[rev-vdW-DF2//r2SCAN+rVV10] amorphous SiO2 surface bearing 4.1 OH groups per nm², reaction O-H* + O-Fe(C5H5)* → (O)2Fe* + CpH (later ligand exchange; following O-H* + FeCp2 → O-Fe(C5H5)* + CpH; the grafted Fe is bonded to one O and one OH of the surface), in-plane supercell area 1.45 nm² (remark: not checked against measurements; may be largely strain; one patch of a glass that a learned potential made; the path was followed in a higher electronic state): surface reaction energy excluding product desorption = 0.20 eV, desorption energy of the gaseous product = 1.43 eV